First-principles data

MACE-MPA-0 (machine-learned potential) run on monoclinic Y₂CoIr₂Ni intermetallic in #12 finished: bulk modulus = 150 GPa